Computed values

- amorphous In-Ga-Zn oxide (In:Ga:Zn = 10:1:1), In atom (bonded to 6 O; 3.87 Å from the defect) at an O vacancy with one H 3.6 Å away (charge -1; as H on metal; the missing O was bonded to 3 In and 1 Zn; the metals nearest to the vacant site are In at 1.7 Å, In at 2.0 Å, In at 2.3 Å, In at 3.5 Å and In at 3.9 Å): LAK on r²SCAN geometries (remark: such values missed their lab check, which had only other elements; a learned potential made the glass; it may ionize in a larger cell; metals trap two of the electrons, and in HSE06 such forms are almost never as stable as charge +1) ¹¹⁵In quadrupole coupling C_Q (eQV_zz/h) -229 MHz
- a free-standing (110) film of 4 cation layers cut from rutile (P42/mnm) SnO2, 2×1 cell, with 2 HF taken up on each face per 43 Å² cell: LDA on r²SCAN+rVV10 geometries (remark: not checked against measurements) surface formation energy (mean of both faces, relative to the crystal and free HF at 0 K) -0.32 J/m^2, E_rel (refs. bulk P42/mnm rutile and free HF, 0 K) -105.8 meV per cation, [E(slab + n HF) − E(bare slab) − n E(HF)]/n -2.229 eV
- hexagonal La2O3(0001) hydroxylated to 10.0 OH groups per nm², band of the antisymmetric La-O stretch of O bonded to Hf and three La (one mode per cell) at the reacting site after the step O-H* + O-HfCl3* → (O)2HfCl2* + HCl (earlier: HfCl4 binds at O-H and loses Cl as HCl), 1.2 nm² surface cell: r²SCAN+rVV10 (remark: such values missed their lab check in r2SCAN+rVV10; one of several forms of this termination; the product may have lower forms) ω_harm 471 cm-1
- hydroxylated monoclinic HfO2(001), with 7.6 bridging OH per nm², Cl atom (in AlCl2; bonded to Al) of reacted AlCl3 (split into AlCl2 (on Hf and O) and Cl (on Hf)), coverage 0.95 per nm²: r²SCAN ΔSCF on r²SCAN+rVV10 geometries (remark: not checked against measurements; other products may be lower) ΔBE(Cl 2p3/2) vs. Cl bonded to Al in AlCl3(g) -2.93 eV, ΔBE_initial(Cl 2p3/2) vs. Cl bonded to Al in AlCl3(g) -1.82 eV, screening contribution to the Cl 2p3/2 binding energy shift with respect to Cl bound to Al in gaseous AlCl3 -1.11 eV
- Si dangling bond back-bonded to three Si atoms near the HfO2/Si(001) interface, 0.6 Å into the Si from interface 1, the upper (001) face of Si against HfO2, total charge 0, reaction: Si-H + HF → Si-F + H2: RPBE + transition-state theory with a kT/h prefactor (remark: one path at one site in one model; not checked against measurements) common logarithm of the forward rate coefficient in s⁻¹, with zero-point correction, at 125 °C 0.0, common logarithm of the forward rate coefficient in s⁻¹, with zero-point correction, at 400 °C 5.5, log10 of the reverse-reaction rate per second with zero-point vibrational energy correction, 125 °C -6.7, log10 of the reverse-reaction rate per second with zero-point vibrational energy correction, 400 °C 1.5
- the aqueous cleavage of the Ge-Ge bond of Ge(GeH3)(OH)2-GeH3 (a cluster model of germanium) by water, 4 further explicit waters, in pure water, associative path: ωB97M-V/C-PCM//B3LYP-D4 (remark: this method missed its lab check) ΔGRC relative to isolated reactants (T = 25 °C) 16.6 kJ mol⁻¹, ΔG of the first intermediate (adduct) vs. separated reactants at 25 °C 100.3 kJ mol⁻¹, relative Gibbs energy ΔG of INT2 (bond cleaved, incoming group bound to the central atom, 25 °C, separated reactants as zero) 144.4 kJ mol⁻¹, Gibbs free energy change from the separated reactants to the product complex at 25 °C 16.7 kJ mol⁻¹
- gaseous HfCl2(NH3), name: amminedichlorohafnium: PBE0-D3(BJ)//ωB97X-D3(BJ) (remark: not checked against measurements) adiabatic electron affinity (anion is a weakly bound complex of fragments) 0.61 eV, anion VDE (anion is a weakly bound complex of fragments) 1.57 eV
- amorphous In-Ga-Zn oxide (In:Ga:Zn = 2:3:1), O atom (bonded to 3 In and 1 Zn; to 2 In and 1 Zn without the defect; 3.04 Å from the defect) at interstitial H (charge -1; as a hydroxyl; nearest metals Ga at 2.3 Å, In at 2.8 Å, In at 2.8 Å, In at 2.9 Å and Ga at 2.9 Å): HSE06 on r²SCAN geometries (remark: such values missed their lab check; a learned potential made the glass; metals trap two of the electrons, and in HSE06 such forms are almost never as stable as charge +1; includes a lasting rearrangement of the glass) C_Q (e²qQ/h) of ¹⁷O 2.20 MHz
- single Na atom adsorbed on monolayer 1T-ZrS2: r²SCAN+rVV10 (remark: this method missed its lab check on metal adatoms; may depend on the cell and k-mesh) E_ads (vs. isolated atom, negative = bound) -2.647 eV
- otherwise H-covered 3C-SiC(001)-2×1, reaction C2H4(g) → C2H4* (addition to dangling bonds; one C atom bonds to the bare site) at a bare Si atom, a neighbouring Si bears H, 1.52 nm² cell: r²SCAN+rVV10 zero-point correction to Ea from the adsorbed state -0.01 eV, zero-point energy correction to the transition-state energy relative to the separated reactants 0.03 eV, ZPE contribution to the adsorption energy of the precursor state before reaction 0.04 eV, zero-point correction to ΔE_rxn, from the separated reactants to the product 0.02 eV
- amorphous indium zinc oxide with an atomic In:Zn ratio of 2:1, O atom (neighbours In at 2.01 Å (which has 5 O), In at 2.08 Å (5 O), In at 2.13 Å (6 O); 3.47 Å from the defect) at an O vacancy holding one H (charge +1; as H on metal; the missing O was bonded to 2 In and 1 Zn; nearest metals Zn at 1.8 Å, In at 2.1 Å, In at 2.6 Å, In at 3.7 Å and Zn at 3.8 Å): DFT-r2SCAN (remark: such values missed their lab check; a learned potential made the glass; includes a lasting rearrangement of the glass) C_Q (e²qQ/h) of ¹⁷O 4.84 MHz, asymmetry parameter η of the electric field gradient tensor 0.85
- the reaction chd* → cyclo[CH2CHCHCHCHCH]* + H* on Rh(111) precovered with 6.0 Cl per nm², 1.01 nm² cell, chd: 1,3-cyclohexadiene: harmonic transition-state theory on r²SCAN+rVV10//rev-vdW-DF2 (remark: the same calculation in rev-vdW-DF2 missed its lab check on clean surfaces' barriers; the layer rearranges into a higher form than its reference, and a lower one may exist; any barrier to entering the layer is left out; the slab's lower magnetic state isn't used; may be too fast, as any rise to the separated fragments isn't counted) base-10 logarithm of the reaction probability per incident gas molecule at 300 °C, if not blocked by the layer 0.0
- amorphous indium gallium oxide with an atomic In:Ga ratio of 3:1, In atom (bonded to 5 O; to 4 O without the defect; 3.88 Å from the defect) at an O vacancy holding two H (charge 0; as two H on metals; the missing O was bonded to 2 In and 2 Ga; nearest metals Ga at 1.8 Å, In at 2.3 Å, Ga at 2.5 Å, In at 2.6 Å and Ga at 3.5 Å): DFT-r2SCAN (remark: such values missed their lab check, which had only other elements; a learned potential made the glass) ¹¹⁵In quadrupole coupling C_Q (eQV_zz/h) -304 MHz, asymmetry parameter η of the electric field gradient tensor 0.38
- bare wurtzite ZnO(10-10), surface Zn atom (bonded to 3 O, and to S of the adsorbate; level with the adsorbate-free surface's top heavy atom) beside intact adsorbed EtSH, coverage 0.75 per nm²: HSE06 ΔSCF on r²SCAN+rVV10 geometries (remark: its lab check passed, but had no case like this; its calibration, in a metal, may not carry over; at best metastable, as a reacted form is lower) BE(Zn 2p3/2) relative to E_vac of the surface prior to adsorption (single-line experimental calibration) 1026.50 eV
- amorphous indium zinc oxide with an atomic In:Zn ratio of 1:5, Zn atom (bonded to 4 O; 2.64 Å from the defect) at interstitial H (charge -1; as a hydroxyl; nearest metals Zn at 2.4 Å, Zn at 2.4 Å, Zn at 2.5 Å, Zn at 2.6 Å and Zn at 2.6 Å): DFT-r2SCAN (remark: such values missed their lab check; a learned potential made the glass; it may ionize in a larger cell; metals trap two of the electrons, and in HSE06 such forms are almost never as stable as charge +1; includes a lasting rearrangement of the glass; the sign means little, as η is near 1) C_Q (e²qQ/h) of ⁶⁷Zn 21.0 MHz, asymmetry parameter η of the electric field gradient tensor 0.90
- bare (110) facet of GaP, etch step (*F)(*PH)GaF2 → the surface without it + GaF3(g) (GaF3 leaving; once the site has reacted with 3 HF), 1.25 nm² supercell: rev-vdW-DF2//r²SCAN+rVV10 (remark: not checked against measurements; it's only for a move to another site) energy of reaction to the adsorbed products, desorption energy not included 0.04 eV
- niobium disilicide (NbSi2) (space group P6_222), free-standing (10-11) nanofilm (thickness 0.78 nm), [1-210] transport at 300 K, 20-atomic-layer slab with two Si-terminated surfaces, each cleaved 0.67 Å above the underlying Si layer: PBEsol + non-self-consistent spin-orbit coupling on rescaled r²SCAN geometries (remark: not checked against measurements; partly reconstructed from the ideal cut) ballistic electrical conductance per unit width with a rigid -0.2 eV shift of the Fermi level 2.08 G₀/nm, ballistic electrical conductance per unit width with a rigid -0.1 eV shift of the Fermi level 1.61 G₀/nm, ballistic electrical conductance per unit width with a rigid +0.1 eV shift of the Fermi level 1.62 G₀/nm, ballistic electrical conductance per unit width with a rigid +0.2 eV shift of the Fermi level 1.26 G₀/nm
- Ni (space group Fm-3m), (557) surface, unreconstructed, vicinal to (111): RPBE on rescaled PBEsol geometries (remark: not checked against measurements) work function φ 4.68 eV; vs lab value: Ni (fcc, Fm-3m): work function 5.15 eV
- bare Cu(111), C atom (in a molecule with no bond to the surface; bonded to 2 H, C and Si) of intact adsorbed Si(nPr)Cl3, coverage 1.14 per nm²: r²SCAN ΔSCF on r²SCAN+rVV10 geometries (remark: its lab check passed, but had no case like this; at best metastable, as a reacted form is lower) C 1s binding energy (referenced to the Fermi level, calibrated to one measured line) 284.58 eV
- anatase titanium dioxide, point defect Ni(Ti), spin-polarized, total moment 1 μB at charge state +1 and 0 μB at charge state 0: DD-r²SCAN + one-dimensional multiphonon theory with HSE06 coupling (remark: the same atoms are lower as another defect; a lower electronic state was found; the host also self-traps holes; from an extrapolated curve; such values missed their lab check badly, and real capture can be far faster) direct NMP hole capture cross section, 300 K, charge state 0 7e-15 cm²
- wurtzite beryllium oxide, point defect Fe(Be): DD-RSH-CAM (remark: this method missed its lab check on levels) zero-phonon line energy E_ZPL for capture of an electron by the defect with charge +1 6.57 eV, E_rel (e⁻ capture at q = +1) 1.16 eV, mean phonon energy ħω for electron capture at q = +1 114 meV, lower limit of the Huang-Rhys parameter for electron capture at q = +1 10.2, classical barrier for nonradiative electron capture in the +1 charge state 6.29 eV, vertical emission energy for radiative electron capture by the +1 state 5.41 eV
- the reaction SiFCH3* → SiCH3* + F* on Si/Ti-terminated C54-TiSi2(131) (axes a < b < c): harmonic transition-state theory on optB88-vdW//rev-vdW-DF2 (remark: the same calculation in rev-vdW-DF2 missed its lab check on barriers; no saddle, as the path falls straight to the products; a reactant or product has no intact minimum) base-10 logarithm of the per-site reverse rate constant in s⁻¹ at 300 °C and unit coverages 7.7
- Ga2O3 (amorphous), O atom (bonded to 3 Ga; 3.36 Å from the defect) at interstitial H (charge -1; as a hydroxyl; nearest metals Ga at 2.4 Å, Ga at 2.6 Å, Ga at 3.0 Å, Ga at 3.4 Å and Ga at 3.4 Å): DFT-r2SCAN (remark: not checked against measurements; a learned potential made the glass; metals trap two of the electrons; includes a lasting rearrangement of the glass; without the cell's charged background, about 0.2 eV higher per unit of positive charge; with the core hole its sign may differ) initial-state O 1s core-level binding energy shift relative to the O average in the defect-free film -0.08 eV, ΔEB(O 1s, initial state) with respect to the same site in the defect-free cell 0.14 eV
- gaseous IrFCl3, name: trichlorofluoroiridium: binary-encounter-Bethe (BEB) theory on G0W0 levels//ωB97X-D3(BJ) (remark: not checked against measurements) electron-impact ionization rate constant (Maxwellian EEDF, Te = 2 eV) 2.4e-16 m³/s, electron-impact ionization rate constant (Maxwellian EEDF, Te = 3 eV) 2.5e-15 m³/s, electron-impact ionization rate constant (Maxwellian EEDF, Te = 5 eV) 1.9e-14 m³/s, electron-impact ionization rate constant (Maxwellian EEDF, Te = 10 eV) 1.1e-13 m³/s